1. the gas-phase abstraction ScCl3 + H → ScCl2 + HCl: ωB97X-D3(BJ) q_Sc (Hirshfeld, product 1) 0.66 e, H–Cl internuclear separation for the new bond in the second-listed product 1.28 Å, MBO(H–Cl) for the new bond in the second product 0.99